compound, symmetry, case, method, remark, result
ScZrTaO6, P4_2nm, -2.4% isotropic strain within the (001) plane, DFT-PBEsol, -, mean atomic volume 11.7 Å³/atom
Mo2SSe2Te, Pm, -, rVV10, -, theoretical band gap 0.70 eV
AgCd2InS4, I-42m, -4.5% isotropic strain within the (001) plane, DFT-r2SCAN, -, E(ε) − E(0) 15.51 meV per atom; mean in-plane stress σ_∥ (positive = tensile) -2.279 GPa
GaBrI2, C2/m, pressure: 3 GPa, HISS+SOC, -, theoretical minimum direct band gap 3.445 eV
Mg2YAg, F-43m, -, PET-OMAD-S (machine-learned potential), -, longitudinal acoustic velocity (polycrystalline average) 4.145 km/s; transverse sound velocity v_t of the polycrystalline aggregate 2.145 km/s; Debye temperature Θ_D from the average sound velocity 256.5 K
Ba2Ag2SeTeH2, P4mm, -, DFT-r2SCAN, -, wavenumber of the lowest-lying optical phonon at the Brillouin zone centre (negative if imaginary) 36.71 cm⁻¹
Mo5Al, P2/m, -, LDA (VWN)+SOC, -, DOS within ~0.4 eV of E_F 0.860 states/eV per atom
LiMgTeI, R3m, -, DFT-r2SCAN, -, "average κ_L at 300 K 3.924 W/(m K); lattice thermal conductivity perpendicular to the c axis at 300 K 4.398 W/(m K); c-axis component of the lattice thermal conductivity tensor at 300 K 2.975 W/(m K); mean phonon thermal conductivity κ_ph at 300 K, excluding phonon-isotope scattering 3.979 W/(m K)"
CaAuMnSi2, I-4m2, -, N12, -, mean atomic volume 16.8 Å³/atom
Ta2CoP, Amm2, -, DFT-HSE06, -, theoretical band gap 0.00 eV
ordered InP0.25Sb0.75, R3m, -, PET-OMAD-S (machine-learned potential), -, mean atomic volume 32.2 Å³/atom
Rb2K2Sr3CaBi4, Fmm2, -, DFT-r2SCAN, -, m_e* 0.19 m0
Pb2CdSeS2, C2/c, -, DFT (LDA), doubtful: it includes the strain energy of another functional's geometry, "E_mix (ref. Pb2CdS3 and Pb2CdSe3, both Immm) 5.026 meV per atom"
ordered Hg0.25Zn0.75S, P3m1, -, r²SCAN+SOC, doubtful: it includes the strain energy of another functional's geometry, ΔH_f -0.78 eV atom⁻¹
CsKRb2Mg4Bi4, I4mm, -, DFT-HSE06, -, m_e* 0.09 m0
BaSrNb2O6, Fm-3m, pressure: 7.5 GPa, r²SCAN+rVV10, -, DOS within ~0.2 eV of E_F 0.228 states/eV per atom